hafnium(III) nitride [Fm$\bar{3}$m], oxygen trapped by the nitrogen vacancy, O next to 6 Hf | DFT (r2SCAN) | shortest O-Hf distance: 2.33 Å | distance of O from the nearest ideal N site (a vacated one): 0.00 Å
Hf [P63/mmc], interstitial O, most stable site, O next to 6 Hf | DFT (r2SCAN) | shortest O-Hf distance: 2.24 Å | distance of O from the nearest ideal Hf site: 2.23 Å